DFT results

Q: What does r2SCAN+rVV10 give for H2 on aminated monoclinic HfO2(001) bearing 3.8 nm⁻² bridging NH2 and 3.8 nm⁻² bridging OH (molecular adsorption, coverage 0.95 nm⁻²) (remark: the surface is metastable, as it has a lower form)?
A: The net Bader charge on the adsorbate is 0.00 e and the vacuum level shift on adsorption is -0.04 eV.

Q: What does r2SCAN+rVV10 give for the band of the O-H stretch of weakly hydrogen-bonded OH bonded to Si (one mode per cell) at the reacting site after the step O-SiMe3* + GaMe3 → O-GaMe2* + SiMe4 (earlier: SiMe3(NMe2) binds at O-H and loses NMe2 as HNMe2) on (101)-oriented alpha-cristobalite SiO2 with 4.9 Q3 Si-OH surface sites per nm² (A_cell = 1.6 nm²) (remark: not checked against measurements; the product may have lower forms)?
A: The infrared intensity (per cell, field normal to the surface) is 12 km/mol.